DFT results

1. triclinic Co2AlInO8 (P-1): DFT-PBEsol mean atomic volume 9.6 Å3/atom
2. monoclinic TaNb3As4Se4 (C2), at p = 10 GPa: MACE-MPA-0 (machine-learned potential) mean atomic volume 17.6 Å3/atom
3. tetragonal FeAlSn (I4mm), under biaxial strain of +0.75% in the (001) plane: LAK (remark: doubtful) mean atomic volume 17.2 Å3/atom
4. orthorhombic ScNi2Pt2Au (Imm2): DFT-r2SCAN mean atomic volume 14.9 Å3/atom
5. tetragonal GdYIn2Al4 (P4/mmm): DFT-PBEsol mean atomic volume 20.5 Å3/atom
6. monoclinic Pd7Al3 (C2/m): PET-OMat-S (machine-learned potential) mean atomic volume 14.8 Å3/atom
7. tetragonal K2MgCl2I2 (I4/mmm), at p = 2 GPa: DFT-HSE06 mean atomic volume 29.8 Å3/atom
8. cubic Rh2AgGe (Fm-3m): SevenNet-l3i5 (machine-learned potential) mean atomic volume 15.0 Å3/atom
9. orthorhombic Mg4SSe3 (Pmm2): DFT-r2SCAN mean atomic volume 25.3 Å3/atom
10. Ge2Si3 (Imma), +2% biaxial strain in the (010) plane: DFT-PBEsol mean atomic volume 21.7 Å3/atom
11. Cu2AgAsSeS3 (Cm): DFT-PBEsol mean atomic volume 19.8 Å3/atom
12. IrGe4 (P3121), -4.5% biaxial strain in the (0001) plane: HISS mean atomic volume 16.0 Å3/atom